Ti3Co2Ga3 (space group P-62m) by HSEsol => calculated band gap E_g 0.00 eV
CaSe2 (space group #15) by DFT-HSE06 => calculated band gap E_g 1.27 eV